Computed values

TaC on 2.3 nm HfO2 and 0.5 nm SiO2, oxygen plane with 3 N, contact plane with 3 Ru
functional: drift-diffusion with the PBEsol/HSE06 barrier
threshold voltage Vth: 0.275 V

TiN electrode on a bilayer dielectric of 2.65-nm-thick HfO2 and 0.5-nm-thick SiO2 with 2 nitrogen atom(s) in the oxygen plane and 4 platinum atom(s) in the contact plane
functional: our DFT code (PBE)
threshold voltage Vth: 0.463 V
log10 gate leakage: -7.55 A/cm²
areal carrier density in the channel: 3.44 10¹²/cm²
EWF: 4.67 eV
work of separation: 3.63 J/m²

WC on 2.8 nm HfO2 and 0.4 nm SiO2, oxygen plane with 1 N, contact plane with 2 Pt
functional: drift-diffusion with the PBEsol/HSE06 barrier
threshold voltage Vth: 0.510 V
areal carrier density in the channel: 2.91 10¹²/cm²

HfN on 2.1 nm HfO2 and 0.5 nm SiO2, oxygen plane with 3 N, contact plane with 4 Mo
functional: drift-diffusion with the PBEsol/HSE06 barrier
threshold voltage Vth: 0.289 V

TiC on 2.1 nm HfO2 and 0.5 nm SiO2, cap plane with 1 Sc and 2 Zr, oxygen plane with 3 vacant, contact plane with 4 vacant, second plane with 3 N and 1 O
functional: our DFT code (PBE)
threshold voltage Vth: 0.679 V
log10 gate leakage: -6.52 A/cm²
areal carrier density in the channel: 0.627 10¹²/cm²
EWF: 4.88 eV
work of separation: 9.06 J/m²

ZrN/HfO2 (1.8 nm)/SiO2 (0.7 nm) gate stack with 1 Zr in the cap plane, 3 vacancies in the oxygen plane, 4 vacancies in the contact plane and 2 C in the second plane
functional: drift-diffusion with the PBEsol/HSE06 barrier
threshold voltage Vth: 0.370 V

MoC/HfO2 (1.8 nm)/SiO2 (0.7 nm) with 1 Al in the cap plane and 2 N in the oxygen plane
functional: drift-diffusion with the PBEsol barrier (HSE06 oxide band edges)
threshold voltage Vth: 0.0591 V
areal carrier density in the channel: 10.1 10¹²/cm²

NbN/1.4 nm HfO2/0.8 nm SiO2 gate stack (oxygen plane: 3 N, contact plane: 4 Hf, 2nd plane: 4 C)
functional: our DFT code (r2SCAN)
threshold voltage Vth: -0.712 V
EWF: 3.49 eV

VN metal gate on 2.1 nm of HfO2 over 0.7 nm of SiO2 with 1 gallium atom(s) in the capping plane and with 3 oxygen-plane and 4 contact-plane sites vacant
functional: our DFT code (PBE)
threshold voltage Vth: 0.387 V
log10 gate leakage: -5.72 A/cm²
areal carrier density in the channel: 4.33 10¹²/cm²
EWF: 4.60 eV
work of separation: 7.57 J/m²

high-k/metal gate stack of NbC over 2.8 nm HfO2 over 0.6 nm SiO2 with 3 N incorporated in the oxygen plane
functional: VASP (PBE)
threshold voltage Vth: 0.177 V
log10 gate leakage: -7.23 A/cm²
areal carrier density in the channel: 7.36 10¹²/cm²
EWF: 4.39 eV